Relaxed structures from a DFT study of these cases:
- an O vacancy with 2 La in place of 2 Hf beside it near the interface of amorphous HfO2 on amorphous SiO2
- an O vacancy near the interface of amorphous HfO2 on amorphous SiO2

They can include metastable forms and reference structures, such as a clean host or a free molecule. Learned potentials proposed many of the starting structures, and made any amorphous part.

A periodic cell (Hf38La2O149Si35, charge -4), relaxed in r2SCAN:
224
Lattice="11 0 0 0 11 0 0 0 24.3671" pbc="T T T"
Si 7.966 2.351 0.134
Hf 8.073 7.3 0.201
Hf 3.354 10.814 0.166
O 1.318 3.208 0.502
O 0.784 8.81 0.558
O 7.01 1.247 0.873
Hf 4.319 7.63 0.874
O 9.302 2.751 0.979
O 1.667 0.355 1.127
Hf 10.572 4.57 1.132
O 6.248 7.99 1.14
O 8.761 5.708 1.347
O 9.026 8.695 1.367
Hf 10.852 10.501 1.414
Hf 7.269 10.075 1.467
O 3.988 0.945 1.79
O 3.518 9.33 1.81
O 8.99 0.132 1.977
Hf 2.245 2.134 2.095
O 0.627 5.893 2.158
O 3.451 6.717 2.418
O 4.166 3.396 2.467
Hf 5.655 1.972 2.656
O 0.137 1.373 2.787
O 7.373 3.039 2.888
O 5.83 10.798 2.885
O 0.216 9.234 2.993
Hf 9.206 1.897 3.093
O 9.831 4.062 3.188
Hf 1.6 7.59 3.195
Hf 7.954 5.012 3.255
O 7.502 9.105 3.251
O 1.523 3.478 3.354
Hf 9.374 8.383 3.421
O 6.007 5.516 3.54
Hf 3.737 10.457 3.486
Hf 4.059 5.117 3.663
O 2.511 0.987 3.879
Hf 0.414 5.061 4.228
O 8.122 0.622 4.326
O 10.93 7.156 4.343
O 8.363 6.718 4.381
O 2.805 8.78 4.403
O 5.296 1.675 4.55
O 2.258 5.99 4.568
Hf 6.686 10.08 4.828
Hf 1.097 2.012 4.979
O 9.976 2.243 5.106
O 3.871 3.851 5.243
O 4.694 10.191 5.211
O 9.162 9.189 5.329
O 7.695 4.414 5.381
O 6.147 8.172 5.417
O 4.531 6.273 5.518
O 0.267 0.141 5.609
Hf 6.61 6.216 5.711
O 1.276 3.872 5.763
O 10.18 5.304 5.946
Hf 9.185 0.316 6.045
Hf 9.805 7.319 6.112
Hf 4.146 8.341 6.089
Hf 4.397 2.149 6.284
Hf 9.181 3.605 6.527
Hf 2.732 5.136 6.511
O 2.374 1.604 6.585
O 7.279 10.658 6.673
O 8.408 1.831 7.146
O 8.072 6.839 7.055
O 0.429 8.12 7.062
Hf 0.829 10.16 7.196
O 5.927 2.86 7.383
O 3.191 6.982 7.419
O 2.749 9.66 7.353
O 4.9 0.547 7.525
O 3.431 3.652 7.842
O 9.807 10.347 7.764
O 10.985 3.08 7.877
O 1.237 5.521 7.939
O 5.902 5.816 7.927
O 5.088 8.752 7.855
Hf 6.786 1.035 8.172
O 8.803 4.325 8.346
Hf 1.869 2.288 8.58
O 0.841 0.525 8.652
Hf 1.622 7.437 8.672
Hf 7.792 6.03 8.92
Hf 4.008 10.3 8.917
Hf 5.163 3.981 9.085
Hf 10.782 4.62 9.159
O 9.737 6.535 9.236
Hf 4.902 7.3 9.261
O 3.29 1.168 9.418
O 3.179 8.354 9.636
O 0.409 8.962 9.608
O 8.469 1.15 9.718
O 6.094 10.492 9.661
Hf 10.135 10.833 9.742
O 6.08 2.243 9.81
O 6.939 7.64 9.765
O 4.06 5.613 9.88
O 1.163 3.424 10.23
O 6.9 4.618 10.164
O 0.975 6.314 10.312
Hf 7.877 2.868 10.744
O 9.055 9.287 10.67
O 9.701 3.791 10.804
Hf 10.41 7.63 10.832
Hf 7.055 9.333 10.954
O 0.058 0.816 11.148
O 3.769 10.41 11.137
O 5.123 8.211 11.284
La 4.443 1.635 11.504
La 2.594 4.979 11.601
O 8.886 6.628 11.846
Hf 10.985 2.571 11.975
Si 4.111 9.184 12.094
O 7.415 10.825 12.311
O 8.983 2.032 12.447
O 6.606 2.332 12.421
O 2.309 2.285 12.454
O 0.376 7.559 12.57
O 2.852 8.633 12.945
Si 7.681 1.242 13.004
O 7.181 8.171 12.965
O 0.587 4.32 13.165
Si 8.327 7.024 13.267
O 5.124 9.733 13.328
O 3.44 6.047 13.434
Si 1.831 1.523 13.814
O 2.138 10.937 13.756
O 0.275 1.798 13.907
O 7.651 5.827 14.138
Si 0.013 7.556 14.115
Si 6.146 8.752 14.111
O 9.4 7.779 14.235
Si 2.225 9.415 14.219
O 7.621 1.083 14.62
Si 0.109 4.603 14.667
Si 4.345 6.195 14.695
O 5.412 7.449 14.684
O 9.528 4.193 14.841
O 0.836 8.797 14.763
O 5.079 4.742 14.922
O 0.337 6.197 14.934
O 2.83 2.063 14.983
O 7.09 9.53 15.176
Si 8.243 4.977 15.386
O 3.232 9.328 15.488
Si 7.765 10.915 15.709
O 0.776 3.895 15.98
O 7.185 3.945 16.066
O 3.601 6.439 16.142
Si 5.574 3.927 16.219
O 9.308 10.856 16.227
O 5.011 2.41 16.315
Si 3.471 1.929 16.443
O 8.69 6.019 16.554
O 0.429 1.359 16.89
O 6.933 0.265 17.049
O 3.327 0.448 17.038
Si 3.463 9.856 16.973
Si 0.992 2.876 17.199
Si 10.095 0.603 17.436
O 4.972 9.552 17.407
O 2.59 2.833 17.457
Si 4.367 6.164 17.531
O 4.942 4.641 17.55
O 5.732 7.024 17.653
O 2.525 9.1 18.042
Si 9.017 5.846 18.117
Si 6.242 10.248 18.078
O 9.213 1.763 18.172
O 8.897 4.299 18.518
O 10.423 6.537 18.497
O 7.175 8.996 18.517
O 0.291 3.316 18.599
O 10.419 10.525 18.601
O 3.35 6.602 18.703
Si 6.665 7.498 18.873
Si 9.746 3.044 19.022
O 7.942 6.576 19.04
Si 2.704 8.007 19.225
O 5.892 0.104 19.391
O 1.274 7.731 19.832
Si 10.758 7.247 19.921
Si 9.87 10.184 20.099
O 9.875 8.576 20.227
O 5.9 7.327 20.265
O 8.367 10.729 20.317
O 3.656 8.592 20.405
Si 6.934 0.415 20.589
O 9.567 2.834 20.615
O 7.105 2.008 20.696
O 10.552 6.154 21.088
O 10.812 10.928 21.17
Si 4.676 7.647 21.261
Si 8.24 2.79 21.559
O 3.858 6.321 21.673
O 7.711 4.273 21.877
O 6.266 10.838 21.919
O 0.948 1.883 22.535
O 5.368 8.436 22.484
Si 0.381 0.349 22.634
O 5.166 4.269 22.588
O 2.576 4.111 22.687
Si 10.692 6.529 22.683
O 1.025 7.511 22.651
Si 3.829 5.157 22.838
O 1.667 10.283 22.866
O 8.445 1.992 22.956
Si 6.662 4.638 23.083
O 9.421 7.37 23.138
Si 6.173 9.721 23.065
Si 2.016 2.76 23.427
O 6.801 6.158 23.485
Si 1.559 8.727 23.548
O 10.846 5.242 23.628
O 10.404 0.075 23.849
O 3.211 1.72 23.764
O 3.162 8.665 23.813
O 7.571 9.36 23.751
O 3.893 5.938 24.23
O 7.006 3.661 24.339
O 5.333 10.325 24.308

A periodic cell (Hf38La2O149Si35, charge -4), relaxed in r2SCAN:
224
Lattice="11 0 0 0 11 0 0 0 24.3671" pbc="T T T"
Si 7.963 2.345 0.127
Hf 8.061 7.305 0.181
Hf 3.354 10.815 0.166
O 1.299 3.224 0.502
O 0.78 8.818 0.553
O 7.011 1.241 0.87
Hf 4.312 7.628 0.873
O 9.293 2.751 0.976
O 1.672 0.36 1.133
Hf 10.569 4.575 1.14
O 6.243 7.989 1.133
O 8.727 5.739 1.389
O 9.015 8.673 1.375
Hf 10.864 10.504 1.417
Hf 7.267 10.074 1.469
O 3.995 0.944 1.784
O 3.535 9.339 1.798
O 8.995 0.124 1.971
Hf 2.264 2.147 2.083
O 0.606 5.928 2.126
O 3.45 6.708 2.414
O 4.173 3.396 2.459
Hf 5.653 1.962 2.655
O 0.142 1.395 2.786
O 7.37 3.026 2.888
O 5.828 10.795 2.884
O 0.204 9.241 2.994
Hf 9.207 1.893 3.086
O 9.821 4.063 3.182
Hf 7.942 4.986 3.249
Hf 1.587 7.563 3.201
O 1.548 3.511 3.332
O 7.5 9.109 3.252
Hf 9.369 8.378 3.417
Hf 3.727 10.453 3.487
O 6.008 5.507 3.555
Hf 4.055 5.112 3.666
O 2.518 1.001 3.866
Hf 0.432 5.081 4.206
O 8.123 0.615 4.318
O 8.373 6.708 4.327
O 10.907 7.177 4.357
O 2.81 8.786 4.403
O 5.299 1.677 4.551
O 2.281 6.004 4.593
Hf 6.683 10.084 4.827
Hf 1.089 2.031 4.95
O 9.964 2.235 5.098
O 3.865 3.85 5.238
O 4.695 10.194 5.21
O 9.171 9.183 5.311
O 7.706 4.428 5.377
O 6.151 8.17 5.409
O 4.543 6.271 5.525
O 0.266 0.151 5.585
Hf 6.603 6.218 5.717
O 1.278 3.862 5.767
Hf 9.188 0.321 6.038
O 10.188 5.324 5.959
Hf 9.836 7.322 6.137
Hf 4.141 8.34 6.081
Hf 4.389 2.149 6.28
Hf 9.207 3.613 6.515
Hf 2.715 5.142 6.505
O 2.366 1.594 6.577
O 7.287 10.659 6.67
O 8.081 6.861 7.035
O 8.412 1.841 7.136
O 0.446 8.14 7.064
Hf 0.849 10.191 7.174
O 5.925 2.863 7.374
O 3.194 6.987 7.42
O 2.758 9.662 7.351
O 4.905 0.55 7.519
O 9.824 10.348 7.749
O 3.433 3.649 7.838
O 5.093 8.755 7.846
O 10.985 3.088 7.876
O 1.233 5.534 7.939
O 5.916 5.824 7.906
Hf 6.791 1.046 8.163
O 8.809 4.336 8.332
O 0.844 0.533 8.645
Hf 1.874 2.297 8.57
Hf 1.63 7.451 8.675
Hf 7.797 6.037 8.904
Hf 4.018 10.306 8.912
Hf 5.165 3.983 9.075
Hf 10.784 4.628 9.155
O 9.742 6.55 9.218
Hf 4.906 7.306 9.252
O 3.291 1.172 9.411
O 3.187 8.361 9.637
O 0.416 8.969 9.617
O 8.474 1.156 9.708
O 6.1 10.496 9.652
Hf 10.142 10.834 9.731
O 6.084 2.248 9.802
O 6.943 7.644 9.755
O 4.067 5.617 9.867
O 6.907 4.624 10.147
O 1.166 3.431 10.224
O 0.977 6.321 10.31
Hf 7.881 2.873 10.735
O 9.056 9.291 10.66
O 9.704 3.799 10.798
Hf 10.412 7.636 10.828
Hf 7.058 9.338 10.946
O 0.06 0.821 11.138
O 3.779 10.416 11.133
O 5.129 8.215 11.278
La 4.447 1.641 11.497
La 2.599 4.984 11.593
O 8.888 6.629 11.838
Hf 10.989 2.575 11.967
Si 4.116 9.188 12.088
O 7.417 10.829 12.303
O 8.987 2.036 12.437
O 2.313 2.288 12.448
O 6.611 2.336 12.413
O 0.377 7.563 12.566
O 2.855 8.636 12.937
Si 7.685 1.246 12.996
O 7.185 8.173 12.958
O 0.592 4.324 13.159
Si 8.33 7.025 13.26
O 5.127 9.734 13.324
O 3.446 6.05 13.427
O 2.14 10.939 13.747
Si 1.834 1.525 13.806
O 0.277 1.801 13.898
O 7.654 5.826 14.13
Si 0.015 7.559 14.111
Si 6.151 8.753 14.105
O 9.402 7.778 14.23
Si 2.227 9.417 14.21
O 7.627 1.085 14.612
Si 0.114 4.606 14.661
Si 4.349 6.197 14.688
O 5.418 7.45 14.679
O 9.533 4.196 14.836
O 0.838 8.8 14.757
O 5.082 4.743 14.915
O 0.341 6.2 14.93
O 2.831 2.064 14.978
O 7.095 9.532 15.168
Si 8.246 4.978 15.38
O 3.234 9.329 15.48
Si 7.77 10.918 15.701
O 0.78 3.898 15.975
O 7.188 3.945 16.058
O 3.605 6.44 16.136
Si 5.577 3.927 16.211
O 9.312 10.857 16.222
O 5.013 2.41 16.307
Si 3.474 1.928 16.437
O 8.69 6.02 16.548
O 0.432 1.361 16.883
O 6.935 0.267 17.04
O 3.33 0.447 17.032
Si 3.466 9.855 16.966
Si 0.996 2.878 17.193
Si 10.1 0.604 17.43
O 4.975 9.55 17.397
O 2.593 2.833 17.452
O 4.945 4.64 17.542
Si 4.371 6.164 17.525
O 5.736 7.022 17.649
O 2.529 9.098 18.036
Si 9.02 5.847 18.11
Si 6.246 10.246 18.066
O 9.216 1.763 18.168
O 8.899 4.299 18.51
O 10.426 6.537 18.491
O 7.182 8.995 18.503
O 0.293 3.316 18.594
O 10.428 10.527 18.595
O 3.354 6.601 18.697
Si 6.67 7.499 18.866
Si 9.749 3.045 19.016
O 7.945 6.575 19.035
Si 2.708 8.005 19.219
O 5.894 0.098 19.382
O 1.28 7.726 19.828
Si 10.761 7.246 19.915
Si 9.877 10.185 20.092
O 9.882 8.577 20.219
O 5.908 7.338 20.261
O 8.371 10.726 20.304
O 3.659 8.592 20.4
Si 6.938 0.411 20.578
O 9.566 2.836 20.609
O 7.107 2.004 20.685
O 10.551 6.155 21.083
O 10.811 10.93 21.168
Si 4.679 7.648 21.255
Si 8.239 2.787 21.551
O 3.864 6.319 21.665
O 7.701 4.267 21.869
O 6.274 10.833 21.908
O 0.944 1.886 22.534
O 5.368 8.435 22.482
Si 0.379 0.352 22.633
O 5.155 4.26 22.585
O 2.563 4.119 22.683
Si 10.679 6.534 22.678
O 1.016 7.511 22.654
Si 3.823 5.158 22.831
O 8.441 1.989 22.949
O 1.667 10.286 22.864
Si 6.653 4.627 23.077
O 9.407 7.381 23.119
Si 6.173 9.722 23.059
Si 2.002 2.771 23.429
O 6.795 6.148 23.48
Si 1.556 8.729 23.545
O 10.81 5.249 23.629
O 10.404 0.077 23.85
O 3.198 1.74 23.789
O 3.157 8.664 23.809
O 7.569 9.359 23.751
O 3.889 5.939 24.223
O 7.001 3.655 24.333
O 5.333 10.335 24.294

A periodic cell (Hf38La2O149Si35, charge -3, net moment 1 μB), relaxed in r2SCAN:
224
Lattice="11 0 0 0 11 0 0 0 24.3671" pbc="T T T"
Si 7.956 2.36 0.131
Hf 8.053 7.322 0.165
Hf 3.335 10.814 0.159
O 1.267 3.229 0.509
O 0.752 8.806 0.531
O 6.994 1.258 0.873
Hf 4.311 7.64 0.868
O 9.287 2.774 0.985
O 1.654 0.334 1.133
Hf 10.57 4.59 1.127
O 6.24 8 1.15
O 8.727 5.773 1.411
O 9.021 8.691 1.373
Hf 10.833 10.488 1.395
Hf 7.255 10.081 1.468
O 3.974 0.934 1.798
O 3.475 9.322 1.824
O 8.975 0.139 1.955
Hf 2.22 2.119 2.075
O 0.637 5.879 2.182
O 3.457 6.728 2.428
O 4.157 3.4 2.457
Hf 5.64 1.971 2.64
O 0.13 1.356 2.766
O 7.369 3.019 2.909
O 5.824 10.792 2.88
O 0.211 9.205 2.975
Hf 9.214 1.886 3.082
O 9.826 4.076 3.175
Hf 7.928 4.98 3.246
Hf 1.625 7.626 3.199
O 7.516 9.117 3.26
O 1.501 3.453 3.357
Hf 9.361 8.337 3.396
Hf 3.737 10.466 3.482
O 6.003 5.507 3.569
Hf 4.046 5.11 3.652
O 2.503 0.988 3.871
Hf 0.412 5.036 4.239
O 8.145 0.604 4.325
O 8.383 6.7 4.311
O 10.938 7.15 4.346
O 2.792 8.785 4.418
O 5.289 1.664 4.538
O 2.238 5.987 4.551
Hf 6.679 10.082 4.828
Hf 1.119 1.998 4.997
O 9.999 2.254 5.092
O 3.875 3.853 5.235
O 4.693 10.186 5.207
O 9.23 9.146 5.292
O 7.707 4.434 5.378
O 6.151 8.161 5.41
O 4.51 6.274 5.519
O 0.283 0.14 5.617
Hf 6.585 6.209 5.732
O 1.282 3.885 5.753
O 10.193 5.319 5.937
Hf 9.204 0.307 6.04
Hf 4.145 8.347 6.102
Hf 9.843 7.32 6.152
Hf 4.414 2.151 6.282
Hf 9.194 3.6 6.531
Hf 2.755 5.136 6.522
O 2.392 1.61 6.585
O 7.304 10.641 6.662
O 8.09 6.861 7.024
O 8.423 1.825 7.128
O 0.461 8.107 7.064
Hf 0.844 10.157 7.211
O 5.945 2.861 7.376
O 3.208 6.98 7.431
O 2.766 9.663 7.353
O 4.92 0.547 7.515
O 3.446 3.655 7.832
O 5.103 8.751 7.849
O 9.815 10.326 7.754
O 10.991 3.089 7.858
O 1.251 5.521 7.924
O 5.928 5.824 7.886
Hf 6.8 1.033 8.171
O 8.812 4.334 8.332
O 0.838 0.539 8.642
Hf 1.884 2.292 8.594
Hf 1.641 7.432 8.688
Hf 7.806 6.044 8.905
Hf 4.034 10.303 8.921
Hf 5.178 3.976 9.087
Hf 10.793 4.621 9.153
O 9.759 6.553 9.184
Hf 4.913 7.303 9.264
O 3.299 1.163 9.408
O 3.196 8.359 9.638
O 0.428 8.965 9.591
O 6.117 10.49 9.642
O 8.484 1.162 9.702
O 6.952 7.646 9.746
Hf 10.139 10.845 9.739
O 6.093 2.239 9.805
O 4.079 5.61 9.867
O 6.91 4.627 10.141
O 1.171 3.429 10.219
O 0.978 6.304 10.303
Hf 7.887 2.875 10.741
O 9.069 9.293 10.662
O 9.709 3.8 10.792
Hf 10.413 7.636 10.819
Hf 7.068 9.336 10.955
O 0.067 0.823 11.137
O 3.806 10.415 11.127
O 5.138 8.211 11.271
La 4.452 1.639 11.516
La 2.603 4.98 11.613
O 8.883 6.634 11.808
Hf 10.991 2.575 11.979
Si 4.129 9.184 12.09
O 7.417 10.842 12.287
O 8.991 2.037 12.436
O 2.318 2.296 12.444
O 6.616 2.346 12.413
O 0.384 7.553 12.546
O 2.859 8.641 12.925
Si 7.687 1.251 13
O 7.192 8.174 12.951
O 0.601 4.322 13.16
Si 8.334 7.018 13.242
O 5.14 9.727 13.321
O 3.46 6.06 13.417
O 2.169 10.948 13.739
Si 1.845 1.53 13.808
O 0.284 1.793 13.893
O 7.659 5.817 14.106
Si 0.024 7.56 14.095
Si 6.162 8.748 14.11
O 9.41 7.768 14.205
Si 2.235 9.423 14.203
O 7.625 1.082 14.61
Si 0.121 4.612 14.665
Si 4.357 6.195 14.689
O 5.432 7.444 14.68
O 0.836 8.814 14.728
O 9.541 4.204 14.827
O 5.079 4.737 14.908
O 0.358 6.207 14.919
O 2.835 2.082 14.976
O 7.107 9.53 15.167
Si 8.246 4.978 15.368
O 3.234 9.32 15.475
Si 7.774 10.918 15.705
O 0.782 3.903 15.978
O 7.19 3.94 16.042
O 3.607 6.439 16.131
Si 5.58 3.924 16.207
O 9.316 10.866 16.219
O 5.014 2.409 16.309
Si 3.473 1.933 16.438
O 8.68 6.025 16.536
O 0.43 1.369 16.888
O 6.939 0.268 17.043
O 3.317 0.447 17.016
Si 3.464 9.855 16.96
Si 0.996 2.885 17.2
Si 10.098 0.611 17.433
O 4.974 9.562 17.392
O 2.594 2.836 17.455
O 4.955 4.644 17.537
Si 4.369 6.163 17.524
O 5.724 7.035 17.658
O 2.529 9.095 18.03
Si 9.01 5.851 18.099
Si 6.243 10.252 18.069
O 9.213 1.766 18.175
O 8.894 4.303 18.5
O 10.416 6.543 18.479
O 7.175 9.002 18.514
O 0.29 3.324 18.599
O 10.415 10.529 18.596
O 3.346 6.594 18.695
Si 6.664 7.504 18.872
Si 9.744 3.053 19.015
O 7.938 6.577 19.03
Si 2.702 8.001 19.212
O 5.89 0.104 19.386
O 1.272 7.726 19.822
Si 10.753 7.25 19.902
Si 9.865 10.187 20.091
O 9.874 8.579 20.221
O 5.91 7.34 20.274
O 8.362 10.729 20.326
O 3.651 8.587 20.398
Si 6.928 0.416 20.585
O 9.555 2.851 20.612
O 7.096 2.009 20.699
O 10.54 6.159 21.076
O 10.808 10.932 21.165
Si 4.673 7.648 21.254
Si 8.23 2.797 21.553
O 3.859 6.322 21.677
O 7.689 4.275 21.881
O 6.254 10.844 21.919
O 0.938 1.895 22.535
O 5.351 8.437 22.493
Si 0.372 0.36 22.624
O 5.144 4.263 22.611
O 1.016 7.516 22.636
O 2.55 4.131 22.703
Si 10.672 6.551 22.661
Si 3.815 5.167 22.844
O 1.664 10.299 22.868
O 8.437 2.005 22.958
Si 6.644 4.634 23.087
O 9.402 7.398 23.113
Si 6.154 9.727 23.061
Si 1.984 2.783 23.436
O 6.786 6.157 23.493
Si 1.545 8.733 23.532
O 10.8 5.278 23.639
O 10.398 0.087 23.844
O 3.172 1.753 23.829
O 3.145 8.677 23.818
O 7.553 9.367 23.758
O 3.879 5.95 24.238
O 5.315 10.324 24.313
O 7 3.675 24.354

A periodic cell (Hf38La2O149Si35, charge -1, net moment 1 μB), relaxed in r2SCAN:
224
Lattice="11 0 0 0 11 0 0 0 24.3671" pbc="T T T"
O 6.983 3.598 0.081
Si 7.947 2.282 0.174
Hf 7.994 7.332 0.16
Hf 3.302 10.77 0.203
O 1.15 3.276 0.526
O 0.749 8.747 0.641
Hf 4.284 7.596 0.85
O 7.003 1.182 0.947
O 9.273 2.719 1.029
Hf 10.513 4.575 1.124
O 6.195 8.031 1.197
O 1.637 0.276 1.27
O 8.638 5.697 1.336
O 8.938 8.591 1.505
Hf 10.82 10.444 1.499
Hf 7.243 10.039 1.55
O 3.993 0.889 1.822
O 3.52 9.317 1.828
Hf 2.248 2.133 2.011
O 8.961 0.073 2.069
O 0.485 5.91 2.277
O 3.349 6.71 2.401
O 4.091 3.354 2.454
Hf 5.597 1.929 2.701
O 0.077 1.335 2.874
O 7.321 2.95 2.957
O 5.816 10.786 2.974
Hf 9.156 1.848 3.139
Hf 7.795 4.955 3.078
O 0.144 9.112 3.061
O 9.721 4.079 3.153
Hf 1.554 7.603 3.218
O 1.424 3.467 3.294
O 7.491 9.135 3.397
O 5.876 5.465 3.51
Hf 3.724 10.455 3.493
Hf 3.919 5.076 3.607
Hf 9.282 8.277 3.58
O 2.506 1.013 3.83
O 8.269 6.59 4.13
Hf 0.265 4.968 4.278
O 2.764 8.734 4.391
O 8.155 0.562 4.465
O 2.111 5.95 4.505
O 5.228 1.662 4.62
O 10.919 7.114 4.553
Hf 1.031 1.962 4.886
Hf 6.649 10.07 4.947
O 9.923 2.341 5.139
O 3.745 3.842 5.225
O 7.465 4.363 5.348
O 4.641 10.144 5.258
O 6.106 8.126 5.444
O 0.201 0.132 5.492
O 4.38 6.248 5.485
O 9.209 9.023 5.487
O 1.173 3.84 5.727
Hf 6.498 6.17 5.689
O 10 5.194 5.867
Hf 4.101 8.274 6.081
Hf 9.216 0.25 6.159
Hf 4.27 2.177 6.31
O 2.257 1.417 6.498
Hf 8.9 3.613 6.455
Hf 2.632 5.12 6.503
Hf 10.036 7.21 6.451
O 7.35 10.533 6.814
O 8.094 6.747 6.909
O 8.296 1.811 7.101
Hf 1.186 10.609 7.149
O 0.321 8.61 7.17
O 2.721 9.349 7.274
O 5.797 2.851 7.46
O 0.829 5.994 7.493
O 4.737 0.59 7.615
O 3.228 6.824 7.593
O 3.254 3.687 7.806
O 5.882 5.825 7.81
O 5.025 8.725 7.864
O 10.351 0.039 7.986
O 0.331 3.174 8.104
Hf 6.71 1.017 8.208
O 8.891 4.276 8.398
Hf 1.583 7.73 8.502
O 2.204 0.293 8.809
Hf 7.725 6.048 8.812
Hf 3.982 10.229 8.921
Hf 1.917 2.314 9.042
O 9.675 6.736 9.006
Hf 5.016 3.84 9.222
Hf 10.867 4.747 9.151
Hf 4.799 7.219 9.231
O 6.1 10.443 9.536
O 8.468 1.162 9.577
O 6.848 7.596 9.689
O 3.131 8.375 9.686
O 0.358 9.185 9.816
O 6.188 2.174 9.892
O 3.703 2.419 9.943
O 6.892 4.605 10.013
O 4.083 5.516 10.009
O 0.921 6.477 10.033
Hf 10.121 10.996 9.984
O 0.539 1.351 10.394
O 1.335 3.838 10.414
Hf 8.032 2.986 10.477
Hf 10.33 7.699 10.725
O 8.981 9.353 10.712
O 9.843 3.827 10.868
Hf 6.97 9.299 10.88
O 3.92 10.619 11.126
O 5.059 8.289 11.224
O 8.79 6.63 11.652
La 2.378 5.617 11.761
La 4.804 1.763 11.852
Hf 0.232 2.656 11.944
O 9.547 1.149 11.983
Si 4.115 9.314 12.062
O 7.138 10.921 12.137
O 7.38 2.494 12.338
O 2.401 2.175 12.424
O 0.412 7.254 12.43
Si 8.1 1.069 12.743
O 2.773 8.759 12.777
O 7.104 8.122 12.884
Si 8.268 6.969 13.114
O 0.725 4.335 13.204
O 5.084 9.695 13.382
O 3.439 6.279 13.589
Si 1.908 1.534 13.835
O 0.342 1.825 13.825
O 2.192 10.956 13.892
O 7.675 5.765 14.024
Si 10.996 7.473 13.976
O 9.397 7.746 13.992
Si 6.176 8.734 14.118
Si 2.203 9.393 14.174
O 8.105 0.924 14.365
O 0.753 8.79 14.515
O 9.562 4.157 14.738
Si 0.141 4.591 14.695
Si 4.383 6.255 14.834
O 5.513 7.454 14.818
O 0.313 6.199 14.915
O 2.874 2.173 14.97
O 5.047 4.756 14.95
O 7.243 9.517 15.046
Si 8.259 4.928 15.296
O 3.13 9.15 15.473
Si 7.992 10.868 15.577
O 0.769 3.911 16.028
O 7.196 3.891 15.958
Si 5.596 3.924 16.229
O 5.015 2.41 16.343
O 3.613 6.425 16.261
O 9.464 10.745 16.259
Si 3.471 1.921 16.447
O 8.698 5.959 16.478
O 7.078 0.317 16.839
O 3.258 0.395 16.894
O 0.461 1.376 16.888
Si 3.519 9.807 16.889
O 5.098 9.678 17.095
Si 1.002 2.883 17.25
Si 10.166 0.579 17.465
O 2.604 2.813 17.486
O 5.067 4.665 17.588
Si 4.367 6.136 17.652
O 5.607 7.147 17.798
Si 6.34 10.32 17.871
Si 8.988 5.825 18.062
O 2.758 9.04 18.081
O 9.23 1.731 18.157
O 7.22 9.05 18.393
O 8.871 4.281 18.492
O 10.391 6.517 18.468
O 0.273 3.303 18.641
O 10.534 10.56 18.67
O 3.316 6.485 18.827
O 7.897 6.578 18.948
Si 6.686 7.598 18.891
Si 9.711 3.025 19.02
O 5.96 0.162 19.195
Si 2.74 7.95 19.279
O 1.246 7.777 19.776
Si 10.741 7.249 19.875
Si 9.881 10.175 20.111
O 9.839 8.563 20.195
O 8.385 10.753 20.256
O 6.036 7.525 20.362
Si 6.913 0.357 20.491
O 3.646 8.504 20.514
O 9.474 2.808 20.613
O 7.016 1.937 20.775
O 10.536 6.172 21.073
Si 4.739 7.608 21.322
O 10.76 10.859 21.278
Si 8.171 2.732 21.586
O 3.998 6.216 21.675
O 6.226 10.607 21.735
O 7.641 4.208 21.96
O 0.89 1.866 22.59
Si 0.321 0.332 22.713
O 2.508 4.105 22.706
O 5.109 4.135 22.738
Si 10.61 6.571 22.656
O 0.947 7.544 22.67
O 5.333 8.327 22.657
Si 3.812 5.099 22.863
O 8.41 1.941 22.997
Si 6.129 9.701 23.049
O 1.633 10.297 22.985
O 9.326 7.409 23.096
Si 6.608 4.552 23.179
Si 1.894 2.806 23.475
O 6.724 6.078 23.596
Si 1.5 8.711 23.606
O 10.73 5.312 23.667
O 7.512 9.39 23.821
O 3.101 8.645 23.861
O 10.378 0.056 23.963
O 3.039 1.818 24.066
O 3.815 5.907 24.247
O 5.251 10.425 24.195
